| crystal | symmetry | system | functional | remark | result | measured |
|---|---|---|---|---|---|---|
| CoCu₇ intermetallic | Fmmm, orthorhombic | - | DFT-PBEsol | - | volume 11.2 Å³/atom | - |
| AuNiO2 | P63/mmc | on the lattice of AuRhO2 | DFT-HSE06 | - | density of states within about 0.2 eV of the Fermi level 0.312 states/eV per atom; spin polarisation near the Fermi level 87.57 %; largest spin moment on one atom 1.517 μB | - |
| wurtzite InAs | P63mc | +1% uniaxial strain along [11-20] | DFT (LDA) | - | lowest optical phonon at the zone centre (negative if imaginary) 38.78 cm⁻¹ | - |
| B2 AlPt | - | - | optB88-vdW | doubtful | mean Fermi velocity 9.231 10⁵ m/s | - |
| BaPdP | P63/mmc | - | DFT-HSE06 | - | volume 24.3 Å³/atom | - |
| Co₂Pt₂CuAl intermetallic | P4mm, tetragonal | - | EAM (force field) | doubtful: it relaxed to a cell whose proportions differ from the given one's by over 8% | bulk modulus 150 GPa | - |
| PrMn₂GeSi | I4mm, tetragonal | - | DFT-PBEsol | - | energy of formation -0.52 eV/atom | - |
| La₂MnO₄ (lanthanum manganese oxide) | I4/mmm, tetragonal | pressure: 16 GPa | HSE12 | - | largest spin moment on one atom 2.666 μB | - |
| NaCl-type indium monoselenide | - | under uniaxial strain of +3% in the [001] direction | DFT-HSE06 | - | calculated band gap 0.00 eV | unstrained InSe (γ, R3m): band gap = 1.25 eV (single crystal, 298 K, PL peak energy, exfoliated multilayer flake about 20 nm thick, photoluminescence) |
| barium hexafluorostannate (BaSnF₆) | R3̄m, rhombohedral | uniaxial [112̄0] strain of +2%, laterally clamped | DFT-HSE06 | - | calculated band gap 7.58 eV | - |
| CaScNi₂As₂ (calcium scandium nickel arsenide) | P3̄m1, trigonal | - | PET-OMat-S (machine-learned potential) | - | energy of formation -0.89 eV/atom | - |
| W₃Mn intermetallic | Cmmm, orthorhombic | - | DFT (LDA) | - | net moment 0.38 μB/atom | - |